## Y2ScGaN4 (R3m), on the lattice of Y2ScInN4
GGA-PBEsol results
second-order elastic constant C11: 158.4 GPa
second-order elastic constant C12: 208.8 GPa
second-order elastic constant C13: 53.33 GPa
second-order elastic constant C33: 308.4 GPa
second-order elastic constant C44: -66.07 GPa

## ZrSnSe4 (Cmmm), at 6 GPa
LAK results
electronic DOS in a window of about ±0.2 eV centered on the Fermi energy: 0.091 states/eV per atom